Computed values

| Compound | Symmetry | Case | Method | Electron affinity [eV] |
|---|---|---|---|---|
| orthorhombic C₂KRb | Pnma, No. 62 | (010) slab, 5.7 Å thick film | r²SCAN | 0.46 |
| orthorhombic Ca₂O₄Pt | Pbam, No. 55 | (100) slab, 11.4 Å thick film | HSE06 | 3.57 |
| Tl2SeCl2Br4 | I4/m | (101) surface, 5.8 Å film | EV93 | 4.06 |
| orthorhombic lead hexafluorozirconate | Cmme, No. 67 | (110) slab, 12.5 Å thick film | vdW-DF-C09 | 3.28 |
| hafnium triselenide | - | sheet | HISS | 4.54 |
| Cd2OSe | Cmc21 | (100) surface, 3.7 Å film | r2SCAN+D3(BJ)-ATM | 3.90 |
| scandium aluminate | - | (010) film, roughly 8 angstroms thick, using the ordered phase's crystallographic axes, outermost scandium atoms replaced by gallium | SOGGA | 3.46 |
| AgCuAl2S4 | I-42m | (100) surface, 13.3 Å film | r2SCAN+D3(BJ)-ATM | 4.95 |
| tetragonal Ge₃Si | I4̄2d, No. 122 | (110) slab, H-terminated 15.9 Å slab | HISS | 3.17 |
| Cs2MgI4 | I4/mmm | (100) surface, 14.5 Å film | HSE03 | 2.59 |
| ClNdTe | - | (001) film, roughly 8 Å in thickness, outermost Te sites occupied by Se | PBEsol | 5.33 |
| rhombohedral CdMgSeTe | R3m, No. 160 | (112̄0) slab, 11.0 Å thick film | r²SCAN | 3.53 |
| triclinic FInO₃Se | P1̄, No. 2 | (001) slab, 13.0 Å thick film | HSE06 | 3.38 |
| indium phosphide | - | (100) film, roughly 14 Å in thickness, outermost P sites occupied by N | LDA | 4.97 |
| CaCdPH | P63mc | (11-20) surface, 10.5 Å film | LDA | 3.26 |
| Ba2Ta2O7 | C2/m | (110) surface, 6.2 Å film | LDA | 2.57 |